[r²SCAN] O vacancy near the amorphous SiO2/amorphous InGaZnO4 interface, at a depth of 0.3 Å in amorphous SiO2 from interface 1, with 1 In, 1 Si and 1 Zn nearest neighbors (remark: one site in one model; a metastable level in HSE06; the same calculation in HSE06 missed its lab check): transition level above valence band of amorphous InGaZnO4 (+1/0) = 1.47 eV